- α-cristobalite SiO2(101) with 4.9 single silanols per nm², reaction O-SiH2I* + OH → O-SiH2(OH)* + I (ligand's substitution by a radical; following O-H* + SiH2I2 → O-SiH2I* + HI; the grafted Si is bonded to one O of the surface), 1.63 nm² cell: RPBE//r2SCAN+rVV10 (remark: not checked against measurements) net reaction energy including product desorption, from separated reactants to separated products -2.11 eV, energy change from the separated reactants to the separated products, at the energetically preferred site found -2.23 eV, reaction energy excluding product desorption (separated reactants to adsorbed products) -1.93 eV, ΔE_des of the gaseous product -0.18 eV
- reaction SiHCl3(a) → SiCl3(a) + H(a) on RhSi(011) in the MnP structure with Si termination (axes b < a < c): r2SCAN+rVV10//rev-vdW-DF2 (remark: not checked against measurements) ΔE_rxn (species adsorbed separately) -1.07 eV
- reaction MoCp(CO)3* → MoCp(CO)2* + CO* on Mo(110): rev-vdW-DF2 (remark: this method puts whole depositions too far uphill) ΔE_rxn (species adsorbed separately) 0.14 eV
- a-Y2Si2O7, reaction Y-O + H2O → Y-OH + H-O of one molecule with one Y-O bond, one representative bond of length 2.19 Å between the attacked Y (bound to 7 O) and the departing O (bound to 1 Si and 2 Y, at 108° and 141° to the bond): r2SCAN on r2SCAN+rVV10 geometries (remark: the same calculation in r2SCAN+rVV10 missed its lab check on reaction energies; a learned potential made the glass; other bonds change too; the search is unsure in glasses with a metal; the attacked bond doesn't fully break) reaction energy relative to the gas-phase molecule and the pristine glass (negative = exothermic) 0.47 eV